1. NbCuSe2 (P63mc), (11-20) surface, 7.0 Å film: DFT (PBEsol) surface formation energy 1.00 J/m2
2. Ni2CuIn2 (11-20) surface (P3m1), 4.2 Å slab: DFT (LDA) (remark: doubtful: it includes the strain energy of another functional's geometry) surface formation energy 1.29 J/m2
3. Nb2VWC3 (R3m), (11-20) surface, 6.1 Å film: r²SCAN+SOC (remark: doubtful: it includes the strain energy of another functional's geometry) surface formation energy 2.93 J/m2
4. LaPSe (Pnma), (110) surface, 10.3 Å film: PET-OMAD-S (machine-learned potential) surface formation energy 0.57 J/m2
5. ScTaGa (001) surface (P4/nmm), 14.9 Å slab: PBEsol+SOC surface formation energy 1.03 J/m2
6. ScNb2B6 (10-10) surface (P6/mmm), 9.3 Å slab: PET-MAD-S 1.6 (machine-learned potential) surface formation energy 3.56 J/m2
7. BaAuO2 (11-20) surface (R-3m), 8.4 Å slab: DFT (r2SCAN) surface formation energy 0.42 J/m2
8. Nb5Se4 (101) surface (I4/m), 9.7 Å slab: hybrid DFT (HSE06) (remark: doubtful: it includes the strain energy of another functional's geometry) surface formation energy 1.42 J/m2
9. BaMgAsF (P4/nmm), (100) surface, 13.1 Å film: SevenNet-l3i5+D3(BJ) (machine-learned potential) surface formation energy 0.84 J/m2
10. TiWNi2Si2 (P21/m), (010) surface, 7.2 Å film: HISS (remark: doubtful: it includes the strain energy of another functional's geometry) surface formation energy 2.94 J/m2
11. Sc4PdCu2Ga (R-3m), (10-10) surface, 6.6 Å film: PET-OMat-S (machine-learned potential) surface formation energy 1.34 J/m2
12. CrFeCoGa (F-43m), (110) surface, 4.0 Å film: DFT (PBEsol) surface formation energy 2.24 J/m2
13. Sc3ZnN (110) surface (Cmcm), 12.5 Å slab: hybrid DFT (HSE06) (remark: doubtful: it includes the strain energy of another functional's geometry) surface formation energy 1.44 J/m2
14. MgRhCuSn (110) surface (F-43m), 8.9 Å slab: SevenNet-l3i5 (machine-learned potential) surface formation energy 0.76 J/m2
15. ordered GaP0.6As0.4 (010) surface (Imm2), 9.8 Å slab: MACE-MPA-0 (machine-learned potential) surface formation energy 0.58 J/m2
16. L21 ScNi2Ga (110) surface, 4.2 Å slab: DFT (r2SCAN) surface formation energy 1.36 J/m2